compound  system  functional  remark  isotropic part of the ¹¹⁵In hyperfine interaction [MHz]  ¹¹⁵In dipolar hyperfine coupling T (A∥ = A_iso + 2T) [MHz]
cubic In₂O₃  Ge(In)–N(O) complex, charge +1, spin 1/2, on the In site with 6 O at a mean 2.18 Å, about C1 symmetry, nucleus: In with 5 O at 2.10 to 2.26 Å and 1 N at 2.50 Å, 2.5 Å from the atom with the most spin  PBEsol on HSE06 geometries  this charge is never the stable one; the isotropic part lacks core polarization  -142  10.9